## MgZnSe2 (space group P-4m2), W on Mg's site, an ordered alloy
DD-RSH-CAM results
remark: a charge may not be stable
highest stable charge: 3 e

## cubic SrTiO3, cerium atom occupying a strontium lattice site
DD-RSH-CAM results
remark: a further charge may be stable; not checked against measurements
highest stable charge: 2 e
lowest stable charge: 0.00 e

## Pb2ZrTiO6 (space group R3m, No. 160), chromium interstitial defect
hybrid DFT (HSE06) results
remark: a lower state may be missing; a further charge may be stable; a charge may not be stable; this method missed its lab check
highest stable charge: 5 e

## cuprite (Cu2O), rhodium atom occupying a copper lattice site
hybrid DFT (HSE06) results
highest stable charge: 1 e
lowest stable charge: -1 e

## zinc-blende BP (space group F-43m), Li on B's site
DD-RSH-CAM results
highest stable charge: 1 e
lowest stable charge: -2 e

## MgZnO2 (space group Pmc21, No. 26), nickel atom occupying a zinc lattice site, chemically ordered alloy
hybrid DFT (HSE06) results
remark: this method missed its lab check
highest stable charge: 1 e
lowest stable charge: 0.00 e

## Zn4SeS3 (space group P-43m), Rh on Zn's site, an ordered alloy
r2SCAN with HSE06 band edges results
remark: a charge may not be stable
highest stable charge: 2 e

## GaAl7N8 (space group Cm), Er on Al's site, an ordered alloy, on the 2a site with 4 N neighbours at a mean 1.90 Å
r2SCAN with HSE06 band edges results
remark: a further charge may be stable
highest stable charge: 1 e
lowest stable charge: 0.00 e

## In3AlAs4 (space group P-43m, No. 215), rhenium atom occupying an indium lattice site, chemically ordered alloy
r2SCAN+rVV10 with HSE06 band edges results
remark: a charge may not be stable
highest stable charge: 2 e

## B1 PbS, germanium atom occupying a sulfur lattice site
DD-RSH-CAM results
remark: a further charge may be stable; this method missed its lab check
highest stable charge: 0.00 e

## rhombohedral Bi2Se3 (space group R-3m, No. 166), potassium atom occupying a bismuth lattice site
hybrid DFT (HSE06) results
remark: a further charge may be stable; this method missed its lab check
highest stable charge: 0.00 e
lowest stable charge: -2 e

## vacancy of Mo beside O on Te's site in free-standing monolayer 2H-MoTe2
dielectric-dependent range-separated hybrid r2SCAN results
remark: a charge is only barely stable
highest stable charge: 1 e
lowest stable charge: -2 e

## Al7BN8 (space group Cm, No. 8), niobium atom occupying an aluminum lattice site, ordered alloy, Wyckoff position 4b, coordinated by 4 N at an average distance of 1.90 Å
r2SCAN with HSE06 band edges results
highest stable charge: 2 e

## Si2CN4 (space group Aea2, No. 41), bromine atom occupying a nitrogen lattice site, lattice site of multiplicity 8 and Wyckoff letter b, bonded to 1 C, bond lengths averaging 1.21 Å
r2SCAN with HSE06 band edges results
remark: a further charge may be stable
highest stable charge: 2 e
lowest stable charge: 0.00 e

## sphalerite ZnSe, barium atom occupying a zinc lattice site
hybrid DFT (HSE06) results
remark: a charge may not be stable
highest stable charge: 2 e

## antimonselite (Sb2Se3), lithium atom occupying an antimony lattice site, at the 4c position, 6 × Se at ⟨d⟩ = 2.95 Å
r2SCAN+rVV10 with HSE06 band edges results
remark: a further charge may be stable
highest stable charge: 0.00 e
lowest stable charge: -2 e

## sellaite (MgF2), erbium atom occupying a magnesium lattice site
hybrid DFT (HSE06) results
remark: a lower state may be missing; a further charge may be stable; this method missed its lab check
highest stable charge: 1 e

## InAlP2 (space group P-4m2, No. 115), tantalum atom occupying an indium lattice site
DD-RSH-CAM results
highest stable charge: 2 e

## GaAl3P4 (space group P-43m), Ba on Ga's site, an ordered alloy
hybrid DFT (HSE06) results
remark: not checked against measurements
highest stable charge: 1 e
lowest stable charge: -1 e

## InAl3As4 (space group P-43m), Au on Al's site, an ordered alloy
hybrid DFT (HSE06) results
remark: a lower state may be missing
highest stable charge: 1 e

## MgZn3Se4 (space group P-43m, No. 215), indium atom occupying a zinc lattice site, chemically ordered alloy
DD-RSH-CAM results
remark: a lower state may be missing; a further charge may be stable; this method missed its lab check
highest stable charge: 1 e
lowest stable charge: -1 e

## MgAl2O4 spinel, phosphorus atom occupying a magnesium lattice site
DD-RSH-CAM results
remark: a further charge may be stable
highest stable charge: 3 e
lowest stable charge: -1 e

## rhombohedral YOF (space group R-3m), interstitial Ni
hybrid DFT (HSE06) results
remark: a lower state may be missing; a charge may not be stable; the carriers may be the host's own; this method missed its lab check
highest stable charge: 4 e

## CuAu-I GaAlAs2, palladium atom occupying a gallium lattice site, chemically ordered alloy
hybrid DFT (HSE06) results
highest stable charge: 1 e
lowest stable charge: -2 e

## zinc-blende CdTe, ruthenium atom occupying a cadmium lattice site
DD-RSH-CAM results
remark: a charge may not be stable
highest stable charge: 2 e

## zinc-blende GaSb (space group F-43m), Re on Ga's site
r2SCAN+rVV10 with HSE06 band edges results
remark: a charge may not be stable
highest stable charge: 0.00 e
lowest stable charge: -1 e

## zinc-blende GeSi (space group F-43m, No. 216), calcium atom occupying a germanium lattice site
hybrid DFT (HSE06) results
highest stable charge: 1 e

## InAl7N8 (space group Cm, No. 8), iridium atom occupying an indium lattice site, chemically ordered alloy
DD-RSH-CAM results
highest stable charge: 2 e
lowest stable charge: -2 e

## Ge4Se3S (space group P-1, No. 2), nitrogen interstitial defect, chemically ordered alloy
r2SCAN+rVV10 with HSE06 band edges results
remark: a lower state may be missing; a charge may not be stable; a further charge may be stable
highest stable charge: -1 e
lowest stable charge: -3 e

## luzonite Ga3AlAs4 (space group P-43m, No. 215), titanium interstitial defect, chemically ordered alloy
r2SCAN with HSE06 band edges results
remark: a lower state may be missing; a further charge may be stable
highest stable charge: 2 e
lowest stable charge: 0.00 e

## 1T-HfS2 (space group P-3m1, No. 164), lithium atom occupying a hafnium lattice site
DD-RSH-CAM results
remark: a charge may not be stable; a further charge may be stable
highest stable charge: 2 e

## C-type Dy2O3, lead atom occupying a dysprosium lattice site, site 8a, first coordination shell 6 × O, average site–O distance 2.28 Å
hybrid DFT (HSE06) results
remark: this method missed its lab check
highest stable charge: 1 e
lowest stable charge: -1 e